DFT results

Compound	Space group	Case	Functional	Remark	Result
hexagonal GaN	-	N vacancy, charge 0, spin 1/2, about Cs symmetry, nucleus: N with 4 Ga at 1.94 to 1.95 Å, 1.95 Å from the atom with the most spin	r2SCAN on HSE06 geometries	in a test radical the isotropic part was over 25% off the all-electron value	isotropic hyperfine parameter A_iso of ¹⁴N 32.0 MHz; axial part b of the ¹⁴N hyperfine interaction (A∥ = a_iso + 2b) 3.00 MHz
Si2N2O	Cmc2_1, #36	Si vacancy, charge -3, spin 1/2, about C1 symmetry, nucleus: N with 3 Si at 1.69 to 1.75 Å, 2.79 Å from the atom with the most spin	PBEsol on HSE06 geometries	-	isotropic hyperfine parameter A_iso of ¹⁴N 1.85 MHz; axial part b of the ¹⁴N hyperfine interaction (A∥ = a_iso + 2b) 1.57 MHz; ¹⁴N NQCC -2.02 MHz; N↑ − N↓ in the atom's Voronoi cell 0.027 electrons
beta-Si3N4	P63/m	vacancy of N next to a vacancy of Si, charge +1, spin 1, on the N site with 3 Si at a mean 1.73 Å, about C1 symmetry, nucleus: N with 2 Si at 1.69 to 1.70 Å, with the most spin	PBEsol on HSE06 geometries	-	isotropic hyperfine parameter A_iso of ¹⁴N 16.4 MHz; axial part b of the ¹⁴N hyperfine interaction (A∥ = a_iso + 2b) 13.1 MHz; ¹⁴N NQCC 3.38 MHz; N↑ − N↓ in the atom's Voronoi cell 0.655 electrons
wurtzite AlN	-	Si incorporated on the N sublattice, charge +1, spin 1, about Cs symmetry, nucleus: N with 4 Al at 1.87 to 1.91 Å, 3.14 Å from the atom with the most spin, mean of 2 alike	HSE06	-	isotropic hyperfine parameter A_iso of ¹⁴N 6.25 MHz; axial part b of the ¹⁴N hyperfine interaction (A∥ = a_iso + 2b) 2.04 MHz; ¹⁴N NQCC 0.26 MHz; EFG asymmetry (V_xx − V_yy)/V_zz 0.82; N↑ − N↓ in the atom's Voronoi cell 0.075 electrons; local s-channel spin population (PAW-sphere projection) 0.005 electrons